First-principles data

[HSE06 ΔSCF on r2SCAN geometries] a-InZnO (In:Zn = 5:1), In atom (with a share of the trapped electrons; neighbours O at 2.05, 2.06 and 2.43 Å; nearest metal In at 2.91 Å; 2.26 Å from the defect) at an O vacancy (charge 0; the missing O was bonded to 3 In; nearest metals In at 2.3 Å, In at 2.3 Å, In at 2.4 Å, In at 2.8 Å and In at 3.2 Å) (remark: not checked against measurements; a learned potential made the glass): indium 3d core-level binding energy minus its mean value in the film without defects = 0.03 eV
[LAK ΔSCF on r2SCAN geometries] amorphous phase of InGaZnO4 (3 K/ps quench), In atom (with a share of the trapped electrons; neighbours O at 2.24, 2.29 and 2.39 Å; nearest metal Zn at 3.03 Å; 4.14 Å from the defect) at interstitial H (charge -1; as a hydroxyl; nearest metals Ga at 2.4 Å, Ga at 2.4 Å, Zn at 2.6 Å, Ga at 3.2 Å and Ga at 3.3 Å) (remark: not checked against measurements; a learned potential made the glass; it may ionize in a larger cell; metals trap two of the electrons, and in HSE06 such forms are almost never as stable as charge +1; without the cell's charged background, about 0.2 eV higher per unit of positive charge): indium 3d core-level binding energy minus its mean value in the film without defects = -0.79 eV
[r2SCAN ΔSCF] a-InGaO (In:Ga = 1:1), In atom (neighbours O at 2.07, 2.12, 2.16, 2.33 and 2.40 Å; H at 1.81 Å; nearest metal Ga at 3.01 Å; 1.81 Å from the defect) at an O vacancy holding one H (charge -1; as H on metal; the missing O was bonded to 2 In and 1 Ga; nearest metals Ga at 1.5 Å, In at 1.8 Å, In at 2.3 Å, Ga at 3.0 Å and Ga at 3.3 Å) (remark: not checked against measurements; a learned potential made the glass; it may ionize in a larger cell; metals trap two of the electrons, and in HSE06 such forms are almost never as stable as charge +1; without the cell's charged background, about 0.2 eV higher per unit of positive charge): indium 3d core-level binding energy minus its mean value in the film without defects = -0.62 eV
[LAK ΔSCF on r2SCAN geometries] a-InGaO (In:Ga = 2:1), In atom (neighbours O at 2.03, 2.04, 2.08, 2.25 and 2.27 Å; nearest metal In at 3.14 Å; 2.27 Å from the defect) at an O vacancy (charge +2; the missing O was bonded to 4 In; nearest metals In at 2.3 Å, In at 2.3 Å, In at 2.5 Å, In at 2.7 Å and Ga at 3.8 Å) (remark: not checked against measurements; a learned potential made the glass; without the cell's charged background, about 0.2 eV higher per unit of positive charge): indium 3d core-level binding energy minus its mean value in the film without defects = 0.25 eV
[r2SCAN ΔSCF] amorphous oxide with a metal composition of In:Ga:Zn = 2:1:3, In atom (with a share of the trapped electrons; neighbours O at 2.07, 2.11, 2.21 and 2.64 Å; nearest metal In at 2.74 Å; 3.52 Å from the defect) at interstitial H (charge -1; as a hydroxyl; nearest metals Zn at 2.4 Å, Zn at 2.5 Å, Ga at 2.5 Å, In at 2.8 Å and Ga at 3.0 Å) (remark: not checked against measurements; a learned potential made the glass; metals trap two of the electrons, and in HSE06 such forms are almost never as stable as charge +1; includes a lasting rearrangement of the glass; without the cell's charged background, about 0.2 eV higher per unit of positive charge): indium 3d core-level binding energy minus its mean value in the film without defects = -0.13 eV
[LAK ΔSCF on r2SCAN geometries] a-InZnO (In:Zn = 2:1), In atom (with a share of the trapped electrons; neighbours O at 2.08, 2.41, 2.41 and 2.45 Å; nearest metal In at 3.04 Å; 1.54 Å from the defect) at an O vacancy with one H 2.7 Å away (charge -1; as H on metal; the missing O was bonded to 3 In and 1 Zn; the metals nearest to the vacant site are In at 1.5 Å, In at 2.1 Å, Zn at 2.2 Å, In at 2.4 Å and In at 3.7 Å) (remark: not checked against measurements; a learned potential made the glass; it may ionize in a larger cell; metals trap two of the electrons, and in HSE06 such forms are almost never as stable as charge +1; without the cell's charged background, about 0.2 eV higher per unit of positive charge): indium 3d core-level binding energy minus its mean value in the film without defects = -0.40 eV
[HSE06 ΔSCF on r2SCAN geometries] a-InZnO (In:Zn = 1:1), In atom (neighbours O at 2.10, 2.11, 2.12, 2.15 and 2.17 Å; nearest metal Zn at 3.09 Å; 2.48 Å from the defect) at an O vacancy (charge +2; the missing O was bonded to 3 In and 1 Zn; nearest metals In at 2.0 Å, Zn at 2.2 Å, In at 2.4 Å, In at 2.5 Å and In at 3.5 Å) (remark: not checked against measurements; a learned potential made the glass; without the cell's charged background, about 0.2 eV higher per unit of positive charge): indium 3d core-level binding energy minus its mean value in the film without defects = 0.51 eV
[r2SCAN ΔSCF] amorphous oxide with a metal composition of In:Ga:Zn = 10:1:1, In atom (with a share of the trapped electrons; neighbours O at 2.15, 2.16, 2.17 and 2.39 Å; nearest metal In at 2.96 Å; 2.18 Å from the defect) at an O vacancy holding one H (charge -1; as H on metal; the missing O was bonded to 3 In; nearest metals In at 1.8 Å, In at 2.2 Å, In at 2.2 Å, In at 2.9 Å and In at 3.6 Å) (remark: not checked against measurements; a learned potential made the glass; it may ionize in a larger cell; metals trap two of the electrons, and in HSE06 such forms are almost never as stable as charge +1; without the cell's charged background, about 0.2 eV higher per unit of positive charge): indium 3d core-level binding energy minus its mean value in the film without defects = -0.51 eV
[HSE06 ΔSCF on r2SCAN geometries] amorphous oxide with a metal composition of In:Ga:Zn = 3:1:2, In atom (neighbours O at 2.06, 2.13, 2.19, 2.22 and 2.22 Å; nearest metal Ga at 3.04 Å; 1.96 Å from the defect) at an O vacancy (charge +2; the missing O was bonded to 2 In, 1 Ga and 1 Zn; nearest metals In at 2.0 Å, Ga at 2.1 Å, In at 2.6 Å, Zn at 2.8 Å and Zn at 3.2 Å) (remark: not checked against measurements; a learned potential made the glass; includes a lasting rearrangement of the glass; without the cell's charged background, about 0.2 eV higher per unit of positive charge): indium 3d core-level binding energy minus its mean value in the film without defects = 0.38 eV
[LAK ΔSCF on r2SCAN geometries] amorphous oxide with a metal composition of In:Ga:Zn = 3:2:1, In atom (with a share of the trapped electrons; neighbours O at 2.16, 2.20, 2.24, 2.32 and 2.55 Å; nearest metal In at 2.94 Å; 1.67 Å from the defect) at an O vacancy with one H 2.4 Å away (charge -1; as H on metal; the missing O was bonded to 1 In, 1 Ga and 2 Zn; the metals nearest to the vacant site are In at 1.7 Å, In at 1.9 Å, Ga at 2.5 Å, In at 2.5 Å and In at 3.4 Å) (remark: not checked against measurements; a learned potential made the glass; it may ionize in a larger cell; metals trap two of the electrons, and in HSE06 such forms are almost never as stable as charge +1; without the cell's charged background, about 0.2 eV higher per unit of positive charge): indium 3d core-level binding energy minus its mean value in the film without defects = -0.14 eV
[LAK ΔSCF on r2SCAN geometries] amorphous In2O3, In atom (neighbours O at 2.16, 2.18, 2.19, 2.25, 2.29 and 2.46 Å; H at 2.11 Å; nearest metal In at 3.15 Å; 2.11 Å from the defect) at interstitial H (charge -1; as H on metal; nearest metals In at 2.1 Å, In at 2.2 Å, In at 2.4 Å, In at 2.5 Å and In at 3.2 Å) (remark: not checked against measurements; a learned potential made the glass; usually not the lowest form at this charge; includes a lasting rearrangement of the glass; without the cell's charged background, about 0.2 eV higher per unit of positive charge): indium 3d core-level binding energy minus its mean value in the film without defects = 0.19 eV
[HSE06 ΔSCF on r2SCAN geometries] a-InGaO (In:Ga = 1:2), In atom (with a share of the trapped electrons; neighbours O at 2.20, 2.26, 2.35, 2.48 and 2.64 Å; nearest metal In at 3.08 Å; 2.53 Å from the defect) at interstitial H (charge -1; as a hydroxyl; nearest metals Ga at 2.3 Å, Ga at 2.5 Å, In at 2.5 Å, Ga at 2.9 Å and In at 3.0 Å) (remark: not checked against measurements; a learned potential made the glass; metals trap two of the electrons, and in HSE06 such forms are almost never as stable as charge +1; includes a lasting rearrangement of the glass; without the cell's charged background, about 0.2 eV higher per unit of positive charge): indium 3d core-level binding energy minus its mean value in the film without defects = -0.46 eV
[LAK ΔSCF on r2SCAN geometries] amorphous oxide with a metal composition of In:Ga:Zn = 4:2:3, In atom (with a share of the trapped electrons; neighbours O at 2.14, 2.22, 2.27 and 2.36 Å; nearest metal In at 2.84 Å; 1.84 Å from the defect) at an O vacancy holding one H (charge -1; as H on metal; the missing O was bonded to 2 In and 1 Ga; nearest metals In at 1.8 Å, In at 1.8 Å, Ga at 2.1 Å, In at 3.1 Å and Ga at 3.2 Å) (remark: not checked against measurements; a learned potential made the glass; it may ionize in a larger cell; metals trap two of the electrons, and in HSE06 such forms are almost never as stable as charge +1; without the cell's charged background, about 0.2 eV higher per unit of positive charge): indium 3d core-level binding energy minus its mean value in the film without defects = -0.16 eV
[PBEsol ΔSCF on r2SCAN geometries] alpha-stannous oxide (space group P4/nmm), Y substituting for Sn neighboring In substituting for Sn, charge 0, atom: In with 4 O at 2.33 to 2.36 Å, part of the defect (remark: such values missed their lab check, which had only other elements): In 3d binding energy minus that of indium substituting for tin in charge state -1 = 0.36 eV
[r2SCAN ΔSCF] amorphous In-Ga-Zn oxide (In:Ga:Zn = 5:1:3), In atom (with a share of the trapped electrons; neighbours O at 2.15, 2.17, 2.26 and 2.60 Å; nearest metal Zn at 2.61 Å; 3.01 Å from the defect) at interstitial H (charge -1; as a hydroxyl; nearest metals Zn at 2.4 Å, Zn at 2.5 Å, In at 2.7 Å, In at 3.0 Å and Zn at 3.1 Å) (remark: not checked against measurements; a learned potential made the glass; it may ionize in a larger cell; metals trap two of the electrons, and in HSE06 such forms are almost never as stable as charge +1; without the cell's charged background, about 0.2 eV higher per unit of positive charge): indium 3d core-level binding energy minus its mean value in the film without defects = -0.92 eV
[r2SCAN ΔSCF] amorphous oxide with a metal composition of In:Ga:Zn = 1:1:2, In atom (with a share of the trapped electrons; neighbours O at 2.15, 2.24, 2.25 and 2.37 Å; nearest metal Ga at 2.76 Å; 2.87 Å from the defect) at interstitial H (charge -1; as a hydroxyl; nearest metals Zn at 2.4 Å, In at 2.6 Å, In at 2.7 Å, Ga at 2.9 Å and Zn at 2.9 Å) (remark: not checked against measurements; a learned potential made the glass; it may ionize in a larger cell; metals trap two of the electrons, and in HSE06 such forms are almost never as stable as charge +1; includes a lasting rearrangement of the glass; without the cell's charged background, about 0.2 eV higher per unit of positive charge): indium 3d core-level binding energy minus its mean value in the film without defects = -0.41 eV